Compound	Symmetry	System	Functional	Remark	Computed band gap Eg [eV]
AlSiTe	R-3m	atomically thin sheet, layer count 2	rVV10	-	1.24
Zr6Ru5Pd(0 0 1) surface	Immm	13.8 Å thick layer	HISS	-	0.00
ScAlTa2O8	Cmmm	-	r²SCAN+rVV10	-	2.84
PrAlH6(11-20) surface	R-3m	6.3 Å thick layer	HSE03	-	3.07
Zr2TiPt2NiGe3	Imm2	-	r²SCAN+rVV10	-	0.76
RuCo4Ni(0 1 0) surface	Amm2	5.0 Å thick layer	GGA-PBEsol	-	0.00
Ba2SrCa	R3m	(11-20) surface, 4.2 Å film	r²SCAN	-	0.00
RbKMg2BiSb	Imm2	-	HSE06	-	1.37
Ba2TaNbO6	Fm-3m	-	PBEsol+DMFT	-	0.00
cubic Zr2C(0 0 1) surface	-	9.3 Å thick layer	r²SCAN+SOC	-	0.00
HfNb2Ga2	P4/mbm	(100) surface, 7.0 Å film	HISS	-	0.00
TiCoGa2	-	film with its surfaces parallel to the (001) planes, ~9 Å thick, indexed on the ordered crystal's axes	r²SCAN	-	0.00
Pd2AgSn4(10-11) surface	R-3m	11.2 Å thick layer	r²SCAN+D3(BJ)	-	0.00
CrRu5	Amm2	-	v2-sregTM	-	0.00
TiRhPtZn(1 0 0) surface	I-4m2	4.0 Å thick layer	HSE06	-	0.00
Nb4SnAuC2	C2/m	-	r²SCAN+D3(BJ)+SOC	-	0.00
CaSn2S3(1 1 0) surface	I4/mmm	5.7 Å thick layer	HSE06	-	2.26
BaCaTe2	P4/mmm	-	HSE06	-	2.32
IrCo5	Cm	(010) surface, 7.6 Å film	GGA-PBEsol	-	0.00
BaCuBSe3	C2/m	(100) surface, 15.4 Å film	HSE12s+SOC	doubtful: the cells may differ in a second way, such as a distortion that only some of them made, so their differences needn't come from the stated change	1.33
Ba2Sr2P2O(1 0 0) surface	I4/mmm	9.6 Å thick layer	sX-LDA	-	0.84
Zr4CuC2N(11-20) surface	R-3m	6.6 Å thick layer	HISS	-	0.00
Ag2GeS2Se(1 0 0) surface	Cmc2_1	5.9 Å thick layer	GW (G0W0@PBEsol)	-	3.10
Mg2SnSiP4	I-4	(100) surface, 8.7 Å film	N12-SX	-	1.65